Crystal	Space group	Case	Method	Remark	Result
lanthanum yttrium oxide (LaYO3)	Ibca	electrons as charge carriers	HSE06 + spin-orbit coupling	-	thermoelectric power (TEP) at 600 K with doping of 1e+18 per cubic centimetre -512 uV/K; thermoelectric power (TEP) at 600 K with doping of 1e+19 per cubic centimetre -316 uV/K; thermoelectric power (TEP) at 600 K with doping of 1e+20 per cubic centimetre -139 uV/K; thermoelectric power (TEP) at 600 K with doping of 1e+21 per cubic centimetre -39 uV/K
Rb2UO2Cl4·2H2O	P-1	electrons	r²SCAN + spin-orbit coupling	The electrons are so heavy that they may hop rather than move in bands, which the calculation assumes	thermoelectric power (TEP) at 300 K with doping of 1e+18 per cubic centimetre -757 uV/K; thermoelectric power (TEP) at 300 K with doping of 1e+19 per cubic centimetre -558 uV/K; thermoelectric power (TEP) at 300 K with doping of 1e+20 per cubic centimetre -359 uV/K; thermoelectric power (TEP) at 300 K with doping of 1e+21 per cubic centimetre -149 uV/K
Yb3P6O6N8	P-3	at 600 K	DFT-r2SCAN	-	3rd-order/2nd-order force ratio in percent for thermal displacements with classical statistics 18; % of heat-carrying phonon scattering from 4ph processes 17; percentage contribution of tunneling to thermal conductivity 54
α-aluminum fluoride	-	electrons as charge carriers	r²SCAN + spin-orbit coupling	-	thermoelectric power (TEP) at 300 K with doping of 1e+18 per cubic centimetre -416 uV/K; thermoelectric power (TEP) at 300 K with doping of 1e+19 per cubic centimetre -224 uV/K; thermoelectric power (TEP) at 300 K with doping of 1e+20 per cubic centimetre -74 uV/K
InGaSeS	P-3m1	at 600 K	r²SCAN+rVV10	-	lattice thermal conductivity along the a axis within a single 100 nm grain 5.7 W/mK; intragranular κ_lat along the b axis (grain size 100 nm) 5.7 W/mK; lattice contribution to the thermal conductivity along c within one grain of size 100 nm 0.44 W/mK
HgP2	P63/mmc	-	r²SCAN + spin-orbit coupling	The undoped crystal's own electrons and holes change the coefficient by 10 μV/K or more up to 10¹⁹ per cm³ at 600 K and up to 10²⁰ at 900 K, and the second set's often at heavier doping and lower temperature too. Those values, of which some even have their sign reversed, hang on the gap, and on giving electrons and holes the same relaxation time. r2SCAN usually makes a gap too narrow. HSE06 gives these bands a gap of 0.27 eV	σ/τ (undoped, 300 K) 0.0028 ×10¹⁸ per Ω m s; σ/τ (undoped, 600 K) 0.29 ×10¹⁸ per Ω m s; σ/τ (undoped, 900 K) 2.0 ×10¹⁸ per Ω m s
BaSrGeO4	P212121	-	DFT-HSE06	-	optical dielectric constant 3.27; optical index n 1.81; birefringence δ 0.034; R (below Eg) 0.083; electronic part of the polarisability (αel) 11.3 Å³ per formula unit
ordered Zr0.5Ti0.5Te2	P2/m	-	PBEsol + spin-orbit coupling	-	intrinsic resistivity at 300 K 57.0 micro-ohm cm
La3Ni2O7	Cmcm	-	r²SCAN+U	-	net spin moment 0.25 μB/atom
LaCuO3	Ama2	-	DFT-r2SCAN	-	dimensionless Fröhlich coupling strength for electrons 2.98; polaron binding energy for electrons 144 meV; polaronic electron mass 5.5 m₀; αh 3.86; hole-polaron binding energy Eb 189 meV; polaron effective mass mp* (holes) 13 m₀
β-indium monoselenide	-	for T = 600 K	r²SCAN+rVV10	-	heat-carrier mean free path (median) 42 nm; median vg of heat-carrying phonons 1.6 km/s; median τ of heat-carrying phonons 20 ps
zinc hexafluoroarsenate (Zn(AsF6)2)	P-1	-	r²SCAN+rVV10	-	average on-site force constant of Zn 157 N/m; average on-site force constant of As 821 N/m; average on-site force constant of F 195 N/m